DFT results

- Zn0.875Mg0.125O/ZnO heterojunction, (0001) orientation, at the in-plane lattice constant of Cd0.25Zn0.75O: HSE06 + SOC (remark: this method failed a lab check: barrier for holes) VBO (Zn0.875Mg0.125O relative to ZnO) -0.0972 eV
- CaSnO3/KNbO3 heterojunction, (001) orientation, at the in-plane lattice constant of K0.5Ag0.5NbO3: a dielectric-dependent hybrid + SOC VBO (CaSnO3 relative to KNbO3) -0.793 eV, theoretical energy gap of CaSnO3 4.95 eV, theoretical energy gap of KNbO3 2.93 eV
- β-Al0.5In0.25Ga1.25O3/β-Al1.5Ga0.5O3 on β-AlGaO3(010): a dielectric-dependent hybrid + SOC (remark: this method failed a lab check: barrier for holes) VBO (β-Al0.5In0.25Ga1.25O3 relative to β-Al1.5Ga0.5O3) 0.290 eV
- β-Ga1.5Al0.5O3/β-Ga0.5Al1.5O3 heterojunction, (−201) orientation, at the in-plane lattice constant of β-AlGaO3: a dielectric-dependent hybrid + SOC (remark: this method failed a lab check: barrier for holes) VBO (β-Ga1.5Al0.5O3 relative to β-Ga0.5Al1.5O3) 0.361 eV
- Ga0.75Al0.25N/Ga0.875Al0.125N heterojunction, (0001) orientation, at the in-plane lattice constant of GaN: HSE06 + SOC (remark: this method failed a lab check: barrier for holes) VBO (Ga0.75Al0.25N relative to Ga0.875Al0.125N) -0.0762 eV
- Ga0.6875In0.3125N/Al0.875In0.125N heterojunction, (0001) orientation, at the in-plane lattice constant of ZnO: HSE06 + SOC (remark: this method failed a lab check: barrier for holes) VBO (Ga0.6875In0.3125N relative to Al0.875In0.125N) 0.713 eV
- Ga0.9375In0.0625N/AlN heterojunction, (0001) orientation, at the in-plane lattice constant of Al0.875Ga0.125N: HSE06 + SOC (remark: this method failed a lab check: barrier for holes) VBO (Ga0.9375In0.0625N relative to AlN) 0.940 eV
- LaAlO3/BiAlO3 on LSAT(001): a dielectric-dependent hybrid + SOC VBO (LaAlO3 relative to BiAlO3) -0.526 eV, theoretical energy gap of LaAlO3 5.45 eV, theoretical energy gap of BiAlO3 2.88 eV
- MgSe/Al0.375In0.625P heterojunction, (110) orientation, at the in-plane lattice constant of AlAs0.625Sb0.375: HSE06 + SOC VBO (MgSe relative to Al0.375In0.625P) -1.35 eV, theoretical energy gap of MgSe 3.54 eV, theoretical energy gap of Al0.375In0.625P 1.88 eV
- Ga0.75Al0.25N/Ga0.875In0.125N heterojunction, (10−10) orientation, at the in-plane lattice constant of GaN: HSE06 + SOC (remark: this method failed a lab check: barrier for holes) VBO (Ga0.75Al0.25N relative to Ga0.875In0.125N) -0.307 eV
- Ga0.3125Al0.6875N/Ga0.0625Al0.9375N heterojunction, (10−10) orientation, at the in-plane lattice constant of Al0.5Ga0.5N: HSE06 + SOC (remark: this method failed a lab check: barrier for holes) VBO (Ga0.3125Al0.6875N relative to Ga0.0625Al0.9375N) 0.285 eV
- β-Al0.25In0.25Ga1.5O3/β-AlGa0.5In0.5O3 heterojunction, (010) orientation, at the in-plane lattice constant of β-AlGa0.5In0.5O3: a dielectric-dependent hybrid + SOC (remark: this method failed a lab check: barrier for holes) VBO (β-Al0.25In0.25Ga1.5O3 relative to β-AlGa0.5In0.5O3) 0.106 eV
- Ga0.75In0.25N/Ga0.5Al0.5N heterojunction, (0001) orientation, at the in-plane lattice constant of GaN: HSE06 + SOC (remark: this method failed a lab check: barrier for holes) VBO (Ga0.75In0.25N relative to Ga0.5Al0.5N) 0.600 eV
- β-Al0.75In0.25GaO3/β-AlGaO3 on β-AlGaO3(010): a dielectric-dependent hybrid + SOC (remark: this method failed a lab check: barrier for holes) VBO (β-Al0.75In0.25GaO3 relative to β-AlGaO3) 0.0868 eV
- Ge/Ga0.8125Al0.1875As heterojunction, (110) orientation, at the in-plane lattice constant of GaAs: HSE06 + SOC VBO (Ge relative to Ga0.8125Al0.1875As) 0.723 eV, theoretical energy gap of Ge 0.711 eV, theoretical energy gap of Ga0.8125Al0.1875As 1.53 eV
- Bi0.5La0.5ScO3/CaSnO3 heterojunction, (001) orientation, at the in-plane lattice constant of Bi0.5La0.5ScO3: a dielectric-dependent hybrid + SOC VBO (Bi0.5La0.5ScO3 relative to CaSnO3) 1.59 eV, theoretical energy gap of Bi0.5La0.5ScO3 3.84 eV, theoretical energy gap of CaSnO3 4.59 eV
- β-Al0.5In0.25Ga1.25O3/β-Ga0.75Al1.25O3 heterojunction, (010) orientation, at the in-plane lattice constant of β-Ga2O3: a dielectric-dependent hybrid + SOC (remark: this method failed a lab check: barrier for holes) VBO (β-Al0.5In0.25Ga1.25O3 relative to β-Ga0.75Al1.25O3) 0.152 eV
- β-In0.25Al0.75GaO3/β-Al1.5In0.25Ga0.25O3 heterojunction, (010) orientation, at the in-plane lattice constant of β-Al1.25Ga0.75O3: a dielectric-dependent hybrid + SOC (remark: this method failed a lab check: barrier for holes) VBO (β-In0.25Al0.75GaO3 relative to β-Al1.5In0.25Ga0.25O3) 0.257 eV
- Al0.4375Ga0.5625As0.375P0.625/MgS heterojunction, (110) orientation, at the in-plane lattice constant of GaAs: HSE06 + SOC VBO (Al0.4375Ga0.5625As0.375P0.625 relative to MgS) 2.34 eV, theoretical energy gap of Al0.4375Ga0.5625As0.375P0.625 1.95 eV, theoretical energy gap of MgS 4.53 eV
- NaSbO3/Ag0.5Na0.5NbO3 heterojunction, (001) orientation, at the in-plane lattice constant of SrTiO3: a dielectric-dependent hybrid + SOC VBO (NaSbO3 relative to Ag0.5Na0.5NbO3) -1.44 eV, theoretical energy gap of NaSbO3 3.31 eV, theoretical energy gap of Ag0.5Na0.5NbO3 2.49 eV
- In0.1875Al0.6875Ga0.125N/AlN on AlN(0001): HSE06 + SOC (remark: this method failed a lab check: barrier for holes) VBO (In0.1875Al0.6875Ga0.125N relative to AlN) 0.502 eV
- Ge/ZnSe heterojunction, (110) orientation, at the in-plane lattice constant of GaAs: HSE06 + SOC VBO (Ge relative to ZnSe) 1.55 eV, theoretical energy gap of Ge 0.711 eV, theoretical energy gap of ZnSe 2.32 eV [measured: the interface of Ge with ZnSe: valence band offset = 1.52 eV (in size)]
- PbSnO3/Na0.5K0.5SbO3 heterojunction, (001) orientation, at the in-plane lattice constant of KTaO3: a dielectric-dependent hybrid + SOC VBO (PbSnO3 relative to Na0.5K0.5SbO3) 0.932 eV, theoretical energy gap of PbSnO3 3.18 eV, theoretical energy gap of Na0.5K0.5SbO3 1.95 eV
- β-Al0.25In0.25Ga1.5O3/β-Al1.5In0.25Ga0.25O3 heterojunction, (−201) orientation, at the in-plane lattice constant of β-Al0.5Ga1.5O3: a dielectric-dependent hybrid + SOC (remark: this method failed a lab check: barrier for holes) VBO (β-Al0.25In0.25Ga1.5O3 relative to β-Al1.5In0.25Ga0.25O3) 0.311 eV
- In0.125Ga0.875N/Al0.625Ga0.375N on GaN(0001): HSE06 + SOC (remark: this method failed a lab check: barrier for holes) VBO (In0.125Ga0.875N relative to Al0.625Ga0.375N) 0.507 eV
- LaY0.75Sc0.25O3/BiIn0.75Sc0.25O3 heterojunction, (001) orientation, at the in-plane lattice constant of BiIn0.75Sc0.25O3: a dielectric-dependent hybrid + SOC VBO (LaY0.75Sc0.25O3 relative to BiIn0.75Sc0.25O3) -0.747 eV, theoretical energy gap of LaY0.75Sc0.25O3 6.73 eV, theoretical energy gap of BiIn0.75Sc0.25O3 3.59 eV
- β-Ga1.75Al0.25O3/β-Ga0.75Al1.25O3 heterojunction, (−201) orientation, at the in-plane lattice constant of β-Ga1.75Al0.25O3: a dielectric-dependent hybrid + SOC (remark: this method failed a lab check: barrier for holes) VBO (β-Ga1.75Al0.25O3 relative to β-Ga0.75Al1.25O3) 0.262 eV
- GaAs/Ge0.875Si0.125 heterojunction, (110) orientation, at the in-plane lattice constant of GaAs: HSE06 + SOC VBO (GaAs relative to Ge0.875Si0.125) -0.502 eV, theoretical energy gap of GaAs 1.30 eV, theoretical energy gap of Ge0.875Si0.125 0.764 eV
- Ge/In0.1875Al0.625Ga0.1875P heterojunction, (110) orientation, at the in-plane lattice constant of Ge: HSE06 + SOC VBO (Ge relative to In0.1875Al0.625Ga0.1875P) 1.32 eV, theoretical energy gap of Ge 0.716 eV, theoretical energy gap of In0.1875Al0.625Ga0.1875P 2.12 eV
- β-Ga1.5Al0.5O3/β-Al1.5In0.25Ga0.25O3 heterojunction, (010) orientation, at the in-plane lattice constant of β-Ga2O3: a dielectric-dependent hybrid + SOC (remark: this method failed a lab check: barrier for holes) VBO (β-Ga1.5Al0.5O3 relative to β-Al1.5In0.25Ga0.25O3) 0.280 eV
- NaSbO3/BiAlO3 heterojunction, (001) orientation, at the in-plane lattice constant of LSAT: a dielectric-dependent hybrid + SOC VBO (NaSbO3 relative to BiAlO3) -1.32 eV, theoretical energy gap of NaSbO3 3.63 eV, theoretical energy gap of BiAlO3 2.88 eV
- NaSbO3/PbGe0.25Ti0.75O3 heterojunction, (001) orientation, at the in-plane lattice constant of CaTi0.75Ge0.25O3: a dielectric-dependent hybrid + SOC VBO (NaSbO3 relative to PbGe0.25Ti0.75O3) -2.43 eV, theoretical energy gap of NaSbO3 4.06 eV, theoretical energy gap of PbGe0.25Ti0.75O3 2.33 eV